First-principles data

[r2SCAN] 3R-TaSe2: density of states within about 0.2 eV of the Fermi level = 0.764 states/eV per atom, mean Fermi velocity = 2.741 10⁵ m/s
[HSE06] Au-Zn compound AuZn (No. 221), at the lattice parameters of AuCu: density of states within about 0.2 eV of the Fermi level = 0.189 states/eV per atom, mean Fermi velocity = 18.18 10⁵ m/s